First-principles data

GGA-PBEsol run on cubic perovskite potassium niobate, -2.4% uniaxial strain along [111] (remark: doubtful: the result may have an error that comes from the set-up or the analysis) finished: conduction-band effective mass = 0.38 m0
rSCAN run on Ge1 Si1 Ta2 (Pmmm), at 1.5 GPa finished: density of states N(E) averaged over approximately E_F ± 0.2 eV = 0.404 states/eV per atom, average electron speed at the Fermi level = 8.190 10⁵ m/s